compound	space group	system	method	net magnetic moment μ [Bohr magnetons per atom]
CoNi3Pd2	P3m1	-	r2SCAN meta-GGA	0.8
BeMn3Te4	P-4m2	+2.25% uniaxial strain along [110], other dimensions held	r2SCAN meta-GGA	0.0
Rb5RhSeO2	P4/mmm	-	DFT-LDA	0.2
Co5Al	P4/mmm	using the Pt5Al cell parameters	DFT (PBEsol)	1.4